Simulation summary

1. Mn6Fe7 (No. 139): r2SCAN volume per atom 12.7 Å3/atom